Task: estimate the r2SCAN+rVV10 result for MnLa6Br10 in No. 2.
Answer: calculated electronic band gap 0.50 eV

Task: estimate the r2SCAN shifted to the HSE06 gap result for PuBiSr2O6 in No. 12.
Answer: calculated optical absorption onset relative to Eg 0.52 eV, absorption threshold for vertical transitions at α = 10 μm⁻¹ 3.12 eV, direct contribution to the absorption coefficient at 589 nm 0.00 per μm and theoretical maximum power conversion efficiency of a 0.5 μm thick solar cell from direct absorption 7.9 %

Q: What does r2SCAN give for IrW2V5 in No. 139?
A: The spectral position of the reflectivity minimum is 440 nm and the reflectivity at the dip wavelength is 54 %.

Q: What does r2SCAN give for AlGa2Ti2 in No. 83?
A: The absolute value of eQV_zz/h at the gallium nucleus is 29.8 MHz and the position of the highest-frequency peak in the gallium NQR spectrum is 16.3 MHz.

Q: What does r2SCAN shifted to the HSE06 gap give for Zn2CaAs2 in No. 164?
A: The calculated optical absorption onset relative to Eg is 0.69 eV, the absorption threshold for vertical transitions at α = 10 μm⁻¹ is 2.60 eV, the direct contribution to the absorption coefficient at 589 nm is 2.3 per μm and the theoretical maximum power conversion efficiency of a 0.5 μm thick solar cell from direct absorption is 17.8 %.

Q: What does r2SCAN give for ZrTlNaF6 in No. 163?
A: The principal component of the electric field gradient at the sodium site is 0.39 ×10²¹ V/m², the EFG asymmetry parameter η at the Na site is 0.00, the absolute value of eQV_zz/h at the sodium nucleus is 0.978 MHz, the position of the highest-frequency peak in the sodium NQR spectrum is 0.489 MHz, the principal component of the electric field gradient at the thallium site is -1.37 ×10²¹ V/m² and the EFG asymmetry parameter η at the Tl site is 0.00.

Task: estimate the r2SCAN+U result for WScCa2O6 in No. 14.
Answer: stiffness matrix element C11 265 GPa, stiffness matrix element C12 135 GPa, stiffness matrix element C13 95.7 GPa, stiffness matrix element C22 269 GPa, stiffness matrix element C23 97.8 GPa and stiffness matrix element C33 284 GPa

Q: What does r2SCAN give for Pd4La2SrGe4 in No. 71?
A: The density of states at the Fermi energy is 0.63 per eV per atom.

Task: estimate the r2SCAN with spin–orbit coupling result for Sn2Cs2Ge2O7 in No. 164.
Answer: r2SCAN gap with SOC 3.16 eV

Q: What does r2SCAN+rVV10 shifted to the HSE06 gap give for C6H12Cl2GeSe2 in No. 36?
A: The refractive index n (λ → ∞) is 1.97, the high-frequency dielectric constant ε∞ is 3.87, the real part of the complex refractive index at 589 nm is 2.07, the Δn(λ → ∞) is 0.303, the Δn(589 nm) is 0.461 and the Abbe number (νd) is 11.

Q: What does r2SCAN+rVV10 give for C13H16N2S in No. 2?
A: The hole effective mass mh* at 5° from [001] is 3.5 mₑ, the hole effective mass at 13° from the normal to the ac plane is 9.9 mₑ and the mh* (15° from a) is 33 mₑ.

Q: What does r2SCAN give for RhNaRb2F6 in No. 225?
A: The incompressibility is 49 GPa.

Q: What does r2SCAN shifted to the HSE06 gap give for KTl2AgF8 in Pmmm?
A: The real part of the refractive index for E ∥ a at 589 nm is 1.78, the refractive index for 589 nm light polarised parallel to the b-axis is 1.76 and the refractive index nc at 589 nm is 1.77.

Task: estimate the HSE06 result for OsK5O6 in No. 12.
Answer: calculated minimum direct energy gap 1.49 eV

Q: What does r2SCAN+U shifted to the HSE06 gap give for MnSnO3 in C2/c?
A: The calculated optical absorption onset relative to Eg is 0.79 eV, the absorption threshold for vertical transitions at α = 10 μm⁻¹ is 4.71 eV, the direct contribution to the absorption coefficient at 589 nm is 0.00 per μm and the theoretical maximum power conversion efficiency of a 0.5 μm thick solar cell from direct absorption is 3.0 %.

Task: estimate the r2SCAN result for AuPd2As in No. 63.
Answer: average imaginary part of the interband relative permittivity (800–2500 nm) 47